Computed values

| Formula | Symmetry | System | Functional | Remark | Result |
|---|---|---|---|---|---|
| (11-20) ScInAlN3 surface | P3m1 | 9.4 Å thick film | PET-OMAD-S (machine-learned potential) | - | surface energy 2.14 J/m² |
| rhombohedral Bi2Se3 | R-3m | sheet, 2 layers | r2SCAN+D3(BJ) | - | electron affinity 5.02 eV |
| ZrNbCN | R3m | - | rev-vdW-DF2 | doubtful: it includes the strain energy of another functional's geometry | formation energy -1.24 eV per atom |
| spinel Ge3N4 | - | vanadium on the Ge site (4-fold site), substituted fraction x = 1/12 | DFT-r2SCAN | - | computed widest gap near the Fermi level 1.374 eV; computed gap between filled and empty levels 0.104 eV |